Simulation summary

r²SCAN run on film of α-FeSi₂ on cadmium selenide (0001) finished: γ_int = 1.59 J/m^2
r²SCAN run on film of gold on AlGaSb₂(001) finished: γ_int = -0.133 J/m^2
r²SCAN run on TiSi2 on AlAs(110) finished: γ_int = 1.44 J/m^2
r²SCAN run on film of diplatinum silicide on germanium(110) finished: γ_int = 0.668 J/m^2